Simulation summary

Within DFT-r2SCAN, a near-interface H-decorated C_Si defect in the polar-face SiO2/4H-SiC stack (interface 1 (SiO2 on the silicon face, (0001), of 4H-SiC), 5.8 Å into the 4H-SiC) (remark: one site in one model; shallow levels aren't counted; the passivant doesn't stay bonded at the defect) is found to have a q(EF = E_VBM), 4H-SiC of 1 e and a stable charge state at the CBM of 4H-SiC of -1 e.